Computed values

When monoclinic Ba2BiNbO6 [C2/m] is calculated with PBEsol, the Debye temperature from elastic constants is 330.6 K.
We ran HSE06 on tetragonal LaAuZn2Ga [I4mm] and found that its calculated Eg is 0.00 eV.
We ran r2SCAN on tetragonal AgCu2SbTe4 [I-42m] (at 4 GPa) and found that its lowest ω_opt(Γ) (< 0 if imaginary) is 28.15 1/cm.
When Fe3Si [Fm-3m] (-1.6% uniaxial strain along [001]) is calculated with PET-OMat-S (machine-learned potential) (remark: without LO-TO splitting), the top zone-centre optical mode is 341 1/cm.
We ran HSE06 on rhombohedral In3NO3 [R-3m] and found that its calculated Eg^dir is 1.360 eV.
We ran PBEsol on trigonal Sc3InAl2N6 [P-3m1] and found that its ΔHf is -1.36 eV atom⁻¹.
When tetragonal Nb4WMo3 [P4/mmm] is calculated with r2SCAN, the phonon-limited basal-plane resistivity at room temperature is 4.670 μΩ cm, the phonon-limited electrical resistivity ρc at room temperature is 5.543 μΩ cm, the EPC constant λ is 0.287 and the electron MFP at room temperature is 14.89 nm.
When hexagonal TiSiC2 [P6_3mc] (-4.5% biaxial strain in the (10-10) plane, other dimensions held) is calculated with MACE-MPA-0 (machine-learned potential), the E_strain is 57.95 meV per atom and the mean in-plane normal stress in the tension-positive convention is -20.61 GPa.
When orthorhombic La2SeO5 [Aem2] is calculated with r²SCAN+rVV10 (remark: doubtful), the electron effective mass is 2.85 m₀.
When orthorhombic Sc2Zn4AlGa3 [C222] is calculated with optB88-vdW, the calculated Eg is 0.00 eV.
We ran PBEsol+SOC on CrIr3 [Pm-3m] and found that its average DOS within approximately ±0.4 eV of the Fermi level is 0.801 states/eV per atom, its largest atomic spin magnetic moment is 1.661 μ_B and its maximum absolute site-resolved orbital moment m_orb is 0.051 μ_B.
We ran PBEsol on rhombohedral KTlSn2Br6 [R3] and found that its electron effective mass is 0.44 m₀.